O-covered Ir(111) (0.25 ML, fcc sites, 2×2), Ga atom (bonded to 3 Cl, and to O of the surface) of intact adsorbed GaCl3, coverage 0.98 per nm² / r2SCAN+rVV10 (remark: at best metastable, as a reacted form is lower) / shortest Ga–Cl bond length 2.12 Å / d_max(Ga–Cl) 2.30 Å / interatomic distance of the Ga-O bond (adsorbate to substrate) 1.90 Å / height z (z = 0 at the top heavy atom of the adsorbate-free surface) 1.9 Å